orthorhombic Hf$_2$ScP [No. 63] / SevenNet-l3i5 (machine-learned potential) / bulk modulus: 112 GPa
ZnPbSeTe, atomically thin sheet, 2L, θ = 180°, Se-over-hollow registry / r²SCAN+D3(BJ) / binding energy of the two layers: 0.270 J/m²
MoCr2 [Fd-3m] / LDA / density of states within about 0.4 eV of the Fermi level: 1.375 states/eV per atom
orthorhombic Zn$_2$Ca$_3$Sr$_3$ [No. 51], superlattice with a 2 + 2 repeat / r²SCAN / volume: 37.6 Å³ per atom
triclinic SrBaO$_4$ [No. 2], superlattice with a 2 + 2 repeat / LDA (remark: doubtful: it includes the strain energy of another functional's geometry) / formation energy: -2.21 eV per atom
tetragonal Zn$_2$TeSe [No. 122] / Stillinger-Weber (force field) / volume: 25.6 Å³ per atom
Ca2LaScCu2Se6 [Pm], 1 + 1 superlattice / PET-OMat-S (machine-learned potential) / elastic Debye temperature: 236.7 K
tetragonal CuAuPtFe [No. 119] / r²SCAN / formation energy: -0.13 eV per atom
tetragonal AuLa$_2$LiO$_2$S$_2$ [No. 115] / MACE-MPA-0+D3(BJ) (machine-learned potential) / formation energy: -2.38 eV per atom
ZnSiSbAs [I212121], 1 + 1 superlattice / HSE06 / mean distance from Sb to its 4 nearest neighbours: 2.582 Å
tetragonal Al$_2$RuCu [No. 123], superlattice with a 4 + 4 repeat / r²SCAN / volume: 13.1 Å³ per atom
orthorhombic Ni$_2$CoFeZr$_2$Hf$_2$ [No. 38], superlattice with a 2 + 2 repeat / r²SCAN+rVV10 / volume: 15.8 Å³ per atom
orthorhombic Ga$_4$InAlAu$_2$La$_2$ [No. 25], superlattice with a 1 + 1 repeat / MACE-MPA-0 (machine-learned potential) / bulk modulus: 75 GPa
CsCl-type RuV / LDA / formation energy: -0.19 eV per atom
hexagonal Co$_2$Mn$_2$SiGe [No. 187], superlattice with a 1 + 1 repeat / LDA / bulk modulus: 231 GPa
tetragonal CdSiAsP [No. 81], superlattice with a 2 + 2 repeat / CAM-B3LYP / calculated band gap: 4.49 eV
tetragonal Mo$_4$Ta [No. 87] / SG4 / density of states within about 0.4 eV of the Fermi level: 0.506 states/eV per atom
orthorhombic Sc$_3$LaP$_4$ [No. 65] / MACE-MPA-0 (machine-learned potential) / formation energy: -1.45 eV per atom
rhombohedral Zr$_2$Mg [No. 166] / LAK / calculated band gap: 0.00 eV
monoclinic GaAl$_2$WTi$_2$ [No. 12] / GGA-PBEsol / density of states within about 0.4 eV of the Fermi level: 0.704 states/eV per atom / shear modulus (Hill average): 95.49 GPa / Young's modulus (Hill average): 235.6 GPa / highest zone-centre vibration of the computed cell: 521.5 cm⁻¹ / Poisson's ratio (Hill average): 0.234 / longitudinal speed of sound in a polycrystal: 6.240 km/s
tetragonal Zn$_4$AuCuPt$_2$La$_2$ [No. 115], superlattice with a 1 + 1 repeat / GGA-PBEsol / density of states within about 0.4 eV of the Fermi level: 0.532 states/eV per atom
Pb3Se2I2 [C2/m] / GGA-PBEsol / volume: 35.4 Å³ per atom
NiSi2 [Fm-3m] / GGA-PBEsol / formation energy: -0.45 eV per atom; vs experiment: formation enthalpy -86.5 kJ/mol (298 K)
monoclinic CdMgC$_3$ [No. 13], superlattice with a 2 + 2 repeat / r²SCAN / volume: 12.1 Å³ per atom